polar orthorhombic (Pca21) ZrO2 with La on 6.25% of the cation sites and compensating vacancies on 1.56% of the O sites, (001) film at 0% biaxial strain, one quasi-random Zr30La2O63 cell, uniform polarization reversal with oxygen crossing the cation planes, through Pbcm
functional: HSE06 on r2SCAN+rVV10 geometries
calculated band gap (at the transition state): 4.83 eV

the reaction RuH(PF3)4* → Ru(PF3)4* + H* on Al/Ru-terminated RuAl(110)
functional: r2SCAN+rVV10//rev-vdW-DF2
remark: the same calculation in rev-vdW-DF2 missed its lab check; the barrier may be too low, as DFT didn't follow the whole path; the slab's lower magnetic state isn't used
activation barrier from the adsorbed reactant: 0.24 eV

protolytic elimination of H2 from GeH2(OCH3)2 + CH3OH to form GeH(OCH3)3 in the gas phase
functional: CCSD(T)//ωB97X-D3(BJ)
remark: the same calculation in ωB97M-V missed its lab check on activation energies; its basis overbinds saddles with such heavy atoms, so the barrier is probably too low
activation enthalpy at 298 K (from separated reactants, singlet path): 140.9 kJ/mol

amorphous InGaZnO4 quenched at 3 K/ps, Zn atom (with a share of the trapped electrons; neighbours O at 1.98, 2.06 and 2.13 Å; nearest metal Ga at 2.44 Å; 1.72 Å from the defect) at an O vacancy holding one H (charge -1; as H on metal; the missing O was bonded to 2 Ga and 2 Zn; nearest metals Ga at 1.6 Å, Zn at 1.7 Å, Zn at 2.0 Å, Ga at 2.5 Å and Zn at 3.4 Å)
functional: r2SCAN meta-GGA
remark: not checked against measurements; a learned potential made the glass; it may ionize in a larger cell; metals trap two of the electrons, and in HSE06 such forms are almost never as stable as charge +1; without the cell's charged background, about 0.2 eV higher per unit of positive charge; with the core hole its sign may differ
initial-state Zn 1s binding-energy shift (relative to its element's mean in the defect-free film): 0.56 eV
initial-state Zn 1s binding-energy shift (relative to the same atom without the defect): 0.29 eV